Crystal & Space group & Case & Functional & Remark & Energy relative to the P3m1 order with 12% unlike pairs [meV/atom] \\
\hline
MoTaCN & P3m1 & P3m1-ordered, unlike-pair fraction 6% & vdW-DF2 & doubtful: it includes the strain energy of another functional's geometry & 8.888 \\